Calculated properties

Calculations on a substitutional Ag impurity at the Hf site in ZrHfO<sub>4</sub> (space group Pc) (polar orthorhombic phase, Hf and Zr in alternate (001) planes, charge -2, spin 1/2, about C1 symmetry, nucleus: Hf with 7 O at 2.05 to 2.26 Å, 3.7 Å from the atom with the most spin) with DD-PBE0 on HSE06 geometries (remark: hardly checked against measurements for such a metal; the isotropic part lacks core polarization) yield an isotropic ¹⁷⁷Hf hyperfine coupling a of 2.47 MHz and an axial ¹⁷⁷Hf hyperfine coupling b (A∥ = a + 2b) of 0.82 MHz.

Calculations on the complex formed by antisite C on the Si sublattice and the H interstitial in 3C-SiC (space group F-43m) (3C polytype, charge 0, spin 1/2, about C3v symmetry, nucleus: Si with 4 C at 1.87 to 1.95 Å, 3.06 Å from the atom with the most spin, mean of 6 alike) with hybrid DFT (HSE06) (remark: the isotropic part lacks core polarization) yield an isotropic ²⁹Si hyperfine coupling a of -11.4 MHz and an axial ²⁹Si hyperfine coupling b (A∥ = a + 2b) of -1.90 MHz.

Calculations on the reaction O-AlMeCl* + H2O2 → O-AlCl(OOH)* + CH4 (co-reactant's ligand exchange; following O-H* + AlMe2Cl → O-AlMeCl* + CH4; the grafted Al is bonded to one O and one OH of the surface) on α-cristobalite SiO<sub>2</sub>(101) with a single-silanol surface concentration of 4.9 × 10¹⁴ cm⁻² (1.63 nm² surface cell) with HSE06-D3(BJ)//r²SCAN+rVV10 with a ωB97M-V cluster correction (remark: not checked against measurements) yield an adsorption energy before reaction (negative if bound) of -0.81 eV, a reaction energy (from the separated reactants to the separated products) of -1.45 eV, a reaction energy (from the separated reactants to the adsorbed products, before desorption) of -1.65 eV and a desorption energy of the gaseous product of 0.20 eV.

Calculations on an O atom (neighbours Ga at 1.80 Å (which has 4 O), Ga at 1.81 Å (4 O), Zn at 1.94 Å (4 O); 2.79 Å from the defect) at an O vacancy (charge +2; the missing O was bonded to 2 Ga and 1 Zn; nearest metals Zn at 2.2 Å, Ga at 2.7 Å, Ga at 3.3 Å, Ga at 3.5 Å and Zn at 3.5 Å) in amorphous Ga-Zn mixed oxide with a molar Ga-to-Zn ratio of 2:1 (smeared by 1 eV, energy axis anchored to the peak position measured for ZnO) with r²SCAN with a full core hole (remark: such values missed their lab check; a learned potential made the glass) yield an onset of the O K-edge absorption (where the cross-section reaches 0.25 Mb) of 532.78 eV, a centroid of the O K-edge absorption (over 528 to 548 eV) of 538.94 eV, a peak energy of the O K-edge absorption (1st of 3 peaks) of 536.7 eV, a peak energy of the O K-edge absorption (2nd of 3 peaks) of 537.9 eV and a peak energy of the O K-edge absorption (3rd of 3 peaks) of 542.6 eV.

Calculations on gaseous Cu(O2CH)2 (name: bis(formato)copper) with G0W0@ωB97X-D3(BJ)//ωB97X-D3(BJ) (remark: not checked against measurements) yield a binding energy of occupied level 1 (counted from the highest, with levels of like energy grouped) of 10.8 eV, a binding energy of occupied level 2 (counted from the highest, with levels of like energy grouped) of 11.5 eV, a binding energy of occupied level 3 (counted from the highest, with levels of like energy grouped) of 11.7 eV, a binding energy of occupied level 4 (counted from the highest, with levels of like energy grouped) of 11.9 eV, a binding energy of occupied level 5 (counted from the highest, with levels of like energy grouped) of 12.2 eV and a binding energy of occupied level 6 (counted from the highest, with levels of like energy grouped) of 12.3 eV.

Calculations on the As interstitial in cubic Zn<sub>3</sub>MgSe<sub>4</sub> (space group P-43m) (chemically ordered alloy) with G₀W₀@r²SCAN + r²SCAN relaxation energies (remark: a lower state may be missing; a charge may not be stable; the host's gap may be too narrow; not converged with the cell's size; not checked against measurements) yield a transition level above valence band (+1/0) of 2.04 eV and a transition level above valence band (0/-1) of 2.02 eV.

With r²SCAN on HSE06 geometries, we obtain for the complex formed by a substitutional Mg impurity and a substitutional Si impurity in cubic diamond (C) (charge +1, spin 1/2, about Cs symmetry, nucleus: C with 3 C at 1.52 to 1.53 Å and 1 Si at 1.82 Å, 4.18 Å from the atom with the most spin) (remark: probably depends on the cell's size) a net spin on the atom (in its Voronoi cell) of 0.070 electrons.

Calculations on a Si atom (bonded to 4 F, and to O of the surface) of intact adsorbed SiF4 on amorphous HfO2 with 6.7 F per nm² (coverage 0.84 per nm²) with r²SCAN on r²SCAN+rVV10 geometries (remark: one small patch, and a learned potential made the glass; the surface is metastable, as it has a lower form; a bond of the surface opens) yield a Bader charge of Si (ground state) of 3.26 e, a Bader charge of Si (with the core hole, counting its charge) of 3.52 e and an adsorbate's gain of Bader electrons with the core hole (which overstates the charge transfer) of 0.34.

Calculations on a substitutional Cr impurity at the Al site in α-Al<sub>2</sub>O<sub>3</sub> (space group R-3c) (charge +1, spin 1, about C1 symmetry, nucleus: Al with 6 O at 1.83 to 2.02 Å, 2.83 Å from the atom with the most spin) with DD-PBE0 on HSE06 geometries (remark: the sign means little, as η is near 1) yield a quadrupole coupling eQVzz/h of ²⁷Al of -2.34 MHz.

With DFT (PBEsol), we obtain for the band of the Mo-N stretch of N bonded to two C and Mo (mixed with the skeletal bend at C bonded to three C and N; the lower in wavenumber of 2 such; one mode per cell) at the reacting site after the step N-H* + Mo(NtBu)2(NMe2)2 → N-Mo(NtBu)2(NMe2)* + HNMe2 on β-Si3N4(0001) with 6.0 NH2 and 6.0 NH per nm² (1.5 nm² cell) (remark: not checked against measurements; the product may have lower forms; less sure, as it couples to atoms that were held; rough, from few k-points) an infrared intensity (per cell, summed over both in-plane directions) of 2.6 km/mol.

Calculations on a substitutional Ni impurity at the Hf site in zircon-type HfSiO<sub>4</sub> (charge -2, spin 1, about C2v symmetry, nucleus: Si with 4 O at 1.61 to 1.64 Å, 3.71 Å from the atom with the most spin, mean of 2 alike) with r²SCAN on HSE06 geometries yield a net spin on the atom (in its Voronoi cell) of 0.001 electrons.

Calculations on the HF<sub>2</sub>⁻/NH<sub>4</sub>⁺-driven aqueous cleavage of the Si-O bond in the SiO_xN_y model cluster Si(NH<sub>2</sub>)(OH)<sub>2</sub>-OSiH<sub>3</sub> (3 more waters included explicitly, 1 mol dm⁻³ etchant with its components already associated, proceeds associatively, not by the lowest path found) with ωB97M-V/SMD//B3LYP-D4 (remark: this method missed its lab check; the vibrations don't confirm a saddle) yield a Gibbs energy barrier at 25 °C (largest rise from the reactants or any minimum reached first) of 72.4 kJ/mol.

Calculations on Co diffusion in bulk fcc Rh with RPBE (remark: the same calculation in r2SCAN missed its lab check) yield an energy of the substitutional Co above the most stable state of Co there of 0.00 eV and an energy of the pair of substitutional Co and a vacancy on Rh sites above the most stable state of Co there of 1.69 eV.

With PBEsol on r²SCAN geometries, we obtain for vacancy-mediated Rh diffusion in cubic W (space group Pm-3n) (W-site substitutional–vacancy pair, vacancy also on the W site) (remark: the same calculation in r2SCAN missed its lab check on differences between solutes) an activation energy of diffusion with equilibrium vacancies of 6.72 eV and an activation energy of diffusion at a fixed vacancy concentration of 2.96 eV.

With LAK on r²SCAN geometries, we obtain for an O atom (bonded to 1 In and 2 Ga; 2.78 Å from the defect) at an O vacancy holding two H (charge +2; as one H on metal and a hydroxyl; the missing O was bonded to 2 In and 1 Ga; nearest metals Ga at 1.7 Å, In at 2.3 Å, In at 2.9 Å, In at 3.3 Å and Zn at 3.4 Å) in amorphous phase of In-Ga-Zn-O with 3:1:1 cation stoichiometry (remark: such values missed their lab check; a learned potential made the glass; includes a lasting rearrangement of the glass) a quadrupole coupling C_Q of ¹⁷O of 2.78 MHz.

Calculations on a single Ir adatom on bare C54-TiSi2(001) with r²SCAN+rVV10 (remark: a lower site may have been missed; the adatom is metastable, as it's lower once it enters or rearranges the surface; the thin slab distorts; the surface is metastable, as it has a lower form) yield a distance to the nearest Si atom (at its lowest site) of 2.29 Å, a height above the clean surface's outermost atom (at its lowest site) of 1.41 Å, a Bader charge (at its lowest site) of -1.71 e and a magnitude of its Hirshfeld spin moment (at its lowest site) of 0.00 μB.

Calculations on the aqueous reaction Si(OH)<sub>3</sub>-NH<sub>2</sub> + HF<sub>2</sub>⁻ (Si–N scission, SiN_x cluster model) (explicit solvation by 6 further H2O, 1 mol dm⁻³ etchant, by an associative mechanism) with LC-ωPBE-D3(BJ)/SMD//B3LYP-D4 (remark: this method missed its lab check) yield a Gibbs energy of the reactant complex relative to the separated reactants (25 °C) of -3.0 kJ/mol, a Gibbs energy of the first transition state relative to the separated reactants (Si-F forms, 25 °C) of 23.6 kJ/mol, a Gibbs energy of the intermediate relative to the separated reactants (adduct, 25 °C) of -27.5 kJ/mol, a Gibbs energy of the second transition state relative to the separated reactants (Si-N breaks, 25 °C) of -17.3 kJ/mol and a Gibbs energy of the product complex relative to the separated reactants (25 °C) of -41.1 kJ/mol.

With DFT (r2SCAN), we obtain for a Ga atom (bonded to 5 O; 2.45 Å from the defect) at interstitial H (charge +1; as a hydroxyl; nearest metals Ga at 2.3 Å, Ga at 2.5 Å, In at 2.8 Å, Ga at 2.8 Å and In at 3.3 Å) in amorphous In-Ga mixed oxide with a molar In-to-Ga ratio of 1:5 (remark: not checked against measurements; a learned potential made the glass; includes a lasting rearrangement of the glass; without the cell's charged background, about 0.2 eV higher per unit of positive charge; with the core hole its sign may differ) an initial-state Ga 1s binding-energy shift (relative to its element's mean in the defect-free film) of 0.11 eV and an initial-state Ga 1s binding-energy shift (relative to the same atom without the defect) of -0.08 eV.

With ωB97X-D3(BJ), we obtain for the gas-phase reactant complex of WO<sub>2</sub>Cl<sub>2</sub> + (CH<sub>3</sub>)<sub>3</sub>CNH<sub>2</sub> -> WO<sub>2</sub>((CH<sub>3</sub>)<sub>3</sub>CNH)Cl + HCl (protolysis) (spin multiplicity 1) a H-Cl distance (bond that the reaction forms) of 2.53 Å and a H-Cl Mayer bond order (bond that the reaction forms) of 0.02.

With DFT (PBEsol), we obtain for nickel on Ru sites in the RuAl(110) / Ti-terminated TiN(111) coincidence interface (interfacial solute density of one atom per 1.64 nm², 13:21 surface cells in coincidence at 11.3°, TiN side strained by 1.7% and -1.2%) (remark: not checked against measurements; an idealized interface, with no sites tried inside the TiN) a segregation energy from a substitutional site in bulk RuAl (negative if bound) (most stable site) of -0.04 eV.

With DFT (r2SCAN), we obtain for F-doped rutile GeO<sub>2</sub> (P42/mnm) with 2.08% of the O sites substituted (1.5×10²¹ cm⁻³) (periodically repeated neutral dopants, lattice constants fixed at the undoped r2SCAN values, no SOC) (remark: not checked against measurements) a dopant scattering potential for electrons (rms matrix element times cell volume, between states 0.73 Å⁻¹ apart and 1.54 eV from the band edge) of 25 eV Å³.

Calculations on an O atom (of a hydroxyl; neighbours Zn at 2.08 Å (which has 5 O), In at 2.16 Å (6 O); H at 0.976 Å; 0.98 Å from the defect) at interstitial H (charge +1; as a hydroxyl; nearest metals In at 2.4 Å, In at 2.4 Å, Ga at 2.4 Å, Zn at 2.6 Å and Zn at 3.2 Å) in amorphous In-Ga-Zn oxide (In:Ga:Zn = 3:1:2) with DFT (r2SCAN) (remark: such values missed their lab check; a learned potential made the glass; the sign means little, as η is near 1) yield a quadrupole coupling C_Q of ¹⁷O of 5.92 MHz and a field-gradient asymmetry η of 0.96.

Calculations on the decomposition of SiH<sub>2</sub>OH* into SiHOH* and H* over the Mo/Si-terminated (110) facet of MoSi<sub>2</sub> in its tetragonal phase with optB88-vdW//rev-vdW-DF2 (remark: the same calculation in rev-vdW-DF2 missed its lab check) yield an activation barrier from the adsorbed reactant of 0.76 eV.

Calculations on the complex formed by a substitutional S impurity and a substitutional S impurity in Ge-I (at the measured lattice, charge +2, D3d symmetry, local vibrational mode: the 2nd highest of 2, 2-fold degenerate) with DFT (r2SCAN) yield a share of the mode's kinetic energy (on a Ge 2.38 Å from the defect's S, the 5th highest in share of 6 such) of 0.04 and a share of the mode's kinetic energy (on a Ge 2.38 Å from the defect's S, the 6th highest in share of 6 such) of 0.04.